DFT results

Crystal & Case & Method & Result \\
\hline
hydroxylated anatase TiO2(001), with 4.7 terminal OH per nm² & reaction OH* + MeOH → OMe* + H2O (surface group's replacement), 1.28 nm² cell & r2SCAN+rVV10 & d(H–O) at the TS (bond formed) 1.25 Å; d(Ti–O) at the TS (bond formed) 1.95 Å; transition-state interatomic distance of the O–H bond broken in the reaction 1.16 Å; transition-state interatomic distance of the Ti–O bond broken in the reaction 2.46 Å; lower bound on the imaginary frequency of the transition state 715 cm⁻¹ \\
β-Si3N4(0001) terminated with 6.0 NH2 and 6.0 NH groups per nm² & reaction N-H* + Ti(C5Me5)(OMe)3 → N-Ti(C5Me5)(OMe)2* + MeOH (first ligand exchange), 1.50 nm² supercell & r2SCAN+rVV10 & TS bond length of the new H-O bond 1.10 Å; TS bond length of the new Ti-N bond 2.17 Å; saddle-point distance R(N···H) of the bond broken in the reaction 1.44 Å; saddle-point distance R(Ti···O) of the bond broken in the reaction 2.24 Å; lower bound on the imaginary frequency of the transition state 558 cm⁻¹ \\